First-principles data

LAK on r2SCAN geometries predicts that an In atom (bonded to 5 O; 2.73 Å from the defect) at interstitial H (charge +1; as a hydroxyl; nearest metals In at 2.5 Å, In at 2.7 Å, In at 2.7 Å, Zn at 2.8 Å and Zn at 2.9 Å) in amorphous InZnO_x (In/Zn = 1/1) (remark: such values missed their lab check, which had only other elements; a learned potential made the glass; includes a lasting rearrangement of the glass; the sign means little, as η is near 1) has a ¹¹⁵In C_Q of -216 MHz.
LAK on r2SCAN geometries predicts that an In atom (bonded to 6 O at 2.16 to 2.28 Å) in amorphous indium gallium zinc oxide with an atomic ratio of In:Ga:Zn = 2:1:2 (defect-free, quenched sample 2) (remark: such values missed their lab check, which had only other elements; a learned potential made the glass) has a ¹¹⁵In C_Q of 127 MHz.
HSE06 on r2SCAN geometries predicts that an In atom (with a share of the trapped electrons; neighbours O at 2.10, 2.20 and 2.21 Å; nearest metal In at 2.86 Å; 1.7 Å from the defect) at an O vacancy holding one H (charge -1; as H on metal; the missing O was bonded to 1 In, 1 Ga and 2 Zn; nearest metals In at 1.7 Å, In at 2.1 Å, Zn at 2.2 Å, Ga at 2.7 Å and Zn at 3.2 Å) in amorphous In-Ga-Zn oxide (In:Ga:Zn = 1:1:2) (remark: such values missed their lab check, which had only other elements; a learned potential made the glass; metals trap two of the electrons, and in HSE06 such forms are almost never as stable as charge +1; includes a lasting rearrangement of the glass) has a ¹¹⁵In C_Q of -268 MHz and a η (EFG) of 0.42.
HSE06 on r2SCAN geometries predicts that an In atom (bonded to 6 O; 3.98 Å from the defect) at interstitial H (charge +1; as a hydroxyl; nearest metals Zn at 2.3 Å, In at 2.7 Å, In at 2.7 Å, In at 2.8 Å and Zn at 3.0 Å) in amorphous InGaZnO4 quenched at 3 K/ps (remark: such values missed their lab check, which had only other elements; a learned potential made the glass) has a ¹¹⁵In C_Q of 193 MHz.
DFT-r2SCAN predicts that an In atom (bonded to 6 O; 2.42 Å from the defect) at an O vacancy holding one H (charge -1; as H on metal; the missing O was bonded to 1 In and 2 Ga; nearest metals Zn at 1.7 Å, In at 1.8 Å, In at 2.3 Å, In at 2.4 Å and Ga at 3.5 Å) in amorphous In-Ga-Zn oxide (In:Ga:Zn = 4:1:1) (remark: such values missed their lab check, which had only other elements; a learned potential made the glass; metals trap two of the electrons, and in HSE06 such forms are almost never as stable as charge +1) has a ¹¹⁵In C_Q of 122 MHz and a η (EFG) of 0.56.
DFT-r2SCAN predicts that an In atom (bonded to 6 O; 2.63 Å from the defect) at interstitial H (charge -1; as a hydroxyl; nearest metals Ga at 2.6 Å, In at 2.6 Å, Ga at 2.6 Å, In at 2.7 Å and Ga at 3.1 Å) in amorphous indium gallium zinc oxide with an atomic ratio of In:Ga:Zn = 2:2:1 (remark: such values missed their lab check, which had only other elements; a learned potential made the glass; it may ionize in a larger cell; metals trap two of the electrons, and in HSE06 such forms are almost never as stable as charge +1) has a ¹¹⁵In C_Q of -213 MHz and a η (EFG) of 0.27.
DFT-r2SCAN gives an In atom (bonded to 5 O and 1 H; to 6 O without the defect; 2.29 Å from the defect) at an O vacancy holding two H (charge +2; as one H on metal and a hydroxyl; the missing O was bonded to 2 In and 1 Ga; nearest metals In at 2.1 Å, In at 2.4 Å, Ga at 2.4 Å, Ga at 3.2 Å and Zn at 3.5 Å) in amorphous indium gallium zinc oxide with an atomic ratio of In:Ga:Zn = 3:1:2 (remark: such values missed their lab check, which had only other elements; a learned potential made the glass) a ¹¹⁵In C_Q of -218 MHz and a η (EFG) of 0.62.
DFT-r2SCAN gives an In atom (bonded to 5 O; 3.21 Å from the defect) at interstitial H (charge +1; as a hydroxyl; nearest metals Zn at 2.7 Å, In at 2.7 Å, In at 2.9 Å, Zn at 3.0 Å and In at 3.2 Å) in amorphous In-Zn oxide (In:Zn = 2:1) (remark: such values missed their lab check, which had only other elements; a learned potential made the glass) a ¹¹⁵In C_Q of 210 MHz and a η (EFG) of 0.70.
HSE06 on r2SCAN geometries gives an In atom (bonded to 6 O; 3.68 Å from the defect) at an O vacancy (charge +2; the missing O was bonded to 2 In and 2 Zn; nearest metals Zn at 2.2 Å, Zn at 2.4 Å, In at 2.5 Å, In at 2.7 Å and Ga at 2.9 Å) in amorphous indium gallium zinc oxide with an atomic ratio of In:Ga:Zn = 2:1:1 (remark: such values missed their lab check, which had only other elements; a learned potential made the glass; includes a lasting rearrangement of the glass; the sign means little, as η is near 1) a ¹¹⁵In C_Q of -147 MHz.
LAK on r2SCAN geometries predicts that an In atom (bonded to 6 O; 2.63 Å from the defect) at interstitial H (charge -1; as a hydroxyl; nearest metals In at 2.6 Å, In at 2.7 Å, In at 2.7 Å, In at 2.8 Å and In at 2.9 Å) in amorphous indium gallium zinc oxide with an atomic ratio of In:Ga:Zn = 10:1:1 (remark: such values missed their lab check, which had only other elements; a learned potential made the glass; it may ionize in a larger cell; metals trap two of the electrons, and in HSE06 such forms are almost never as stable as charge +1) has a ¹¹⁵In C_Q of 76 MHz.
LAK on r2SCAN geometries predicts that an In atom (bonded to 5 O at 2.07 to 2.21 Å) in amorphous In-Ga-Zn oxide (In:Ga:Zn = 5:1:3) (defect-free, quenched sample 4) (remark: such values missed their lab check, which had only other elements; a learned potential made the glass) has a ¹¹⁵In C_Q of 159 MHz.
LAK on r2SCAN geometries predicts that an In atom (bonded to 5 O; 2.07 Å from the defect) at an O vacancy (charge +2; the missing O was bonded to 1 In and 3 Zn; nearest metals In at 2.1 Å, Zn at 2.3 Å, Zn at 2.7 Å, Zn at 3.1 Å and Zn at 3.2 Å) in amorphous In-Zn oxide (In:Zn = 1:3) (remark: such values missed their lab check, which had only other elements; a learned potential made the glass; the sign means little, as η is near 1) has a ¹¹⁵In C_Q of -135 MHz.